compound & case & functional & remark & result \\
\hline
unmodified copper (100) & ordered monolayer of the carboxylic acid C5H10O2 (R-COOH → RCOO* + ½ H2, R = butyl), molecular coverage 5.26 nm⁻², 2 per periodic cell & optB88-vdW on rev-vdW-DF2 geometries & this kind of calculation missed its lab check; such changes were mostly too negative; noisy by about 0.05 eV & work function change upon coating -0.85 eV \\
unmodified molybdenum (110) & ordered monolayer of the alkyne C6H10 (R-C≡CH → RCC* + ½ H2, R = butyl), molecular coverage 4.77 nm⁻², 1 per periodic cell & optB88-vdW on rev-vdW-DF2 geometries & this kind of calculation missed its lab check; such changes were mostly too negative; noisy by about 0.05 eV & work function change upon coating -0.85 eV \\
(0001)-oriented alpha-quartz SiO2 substrate with 9.7 geminal surface hydroxyls per nm² & ordered monolayer of the aminosilane C16H37NSi (O-H* + R-SiMe2(NMe2) → O-SiMe2R* + HNMe2, R = dodecyl), molecular coverage 1.95 nm⁻², 2 per periodic cell & BEEF-vdW on rev-vdW-DF2 geometries & this kind of calculation missed its lab check; such changes were mostly too negative & coating-induced work function change Δφ from the vacuum level shift under flat-band conditions -0.88 eV \\
unmodified tungsten (110) & ordered monolayer of the alkyne C8H6 (R-C≡CH → RCC* + ½ H2, R = phenyl), molecular coverage 3.54 nm⁻², 1 per periodic cell & r2SCAN+rVV10 on rev-vdW-DF2 geometries & this kind of calculation missed its lab check; such changes were mostly too negative & work function change upon coating -1.07 eV \\
clean TiN(100) surface & ordered monolayer of the amine C18H39N (R-NH2 → RNH2*, R = octadecyl), molecular coverage 4.48 nm⁻², 2 per periodic cell & r2SCAN+rVV10 on rev-vdW-DF2 geometries & this kind of calculation missed its lab check; such changes were mostly too negative & work function change upon coating -1.84 eV \\
clean anatase TiO2(101) surface & ordered monolayer of the carboxylic acid C13H26O2 (R-COOH → RCOO* + H*, R = dodecyl, H* on a surface anion), molecular coverage 2.58 nm⁻², 1 per periodic cell & BEEF-vdW on rev-vdW-DF2 geometries & this kind of calculation missed its lab check; such changes were mostly too negative & coating-induced work function change Δφ from the vacuum level shift under flat-band conditions -1.06 eV \\
adsorbate-free monoclinic HfO2(-111) surface & ordered monolayer of the sulfonic acid C8H18O3S (R-SO3H → RSO3* + H*, R = octyl, H* on a surface anion), molecular coverage 4.58 nm⁻², 2 per periodic cell & optB88-vdW on rev-vdW-DF2 geometries & this kind of calculation missed its lab check; such changes were mostly too negative & coating-induced work function change Δφ from the vacuum level shift under flat-band conditions -0.68 eV \\
Si(111), with one H on each top Si atom & ordered monolayer of the alkene C10H20 (Si-H* + R-CH=CH2 → Si-CH2CH2R*, R = octyl), 3.13 molecules per nm², 2 per cell & r2SCAN+rVV10 on rev-vdW-DF2 geometries & this kind of calculation missed its lab check; such changes were mostly too negative & coating-induced work function change Δφ from the vacuum level shift under flat-band conditions -0.68 eV \\